DFT results

Q: What does r2SCAN+rVV10 give for RbCaBiBr6 in P312?
A: The electron density of states mass is 1.6 m_e, the effective density of conduction states at 300 K is 5e+19 per cm³, the distance to the next conduction band is 0.29 eV, the hole mass is 8.8 m_e, the hole density of states mass is 8.6 m_e and the effective density of valence states at 300 K is 6.3e+20 per cm³.